At the ωB97X-D3(BJ) level, gaseous CoCp(CO)(N2)⁻ (doublet, anion of: carbonyl(cyclopentadienyl)(dinitrogen)cobalt) (remark: the ion is at best metastable) shows a shortest Co-C distance (center to ligand) of 1.779 Å, a longest Co-C distance (center to ligand) of 2.322 Å, a Co-N distance (center to ligand) of 1.887 Å, a C-Co-Cp angle of 136 degrees, a C-Co-N angle of 100 degrees and a Cp-Co-N angle of 124 degrees.
At the ωB97X-D3(BJ) level, gaseous Co(CO)4⁺ (triplet, cation of: tetracarbonylcobalt) (remark: a ground state's spin is unsure) shows a shortest Co-C distance (center to ligand) of 1.986 Å, a longest Co-C distance (center to ligand) of 1.999 Å, a smallest C-Co-C angle of 98 degrees and a largest C-Co-C angle of 147 degrees.
According to ωB97X-D3(BJ), gaseous Co(EtCp)2 (name: bis(ethylcyclopentadienyl)cobalt) has a shortest Co-C distance (center to ligand) of 2.082 Å, a longest Co-C distance (center to ligand) of 2.140 Å and a EtCp-Co-EtCp angle of 179 degrees.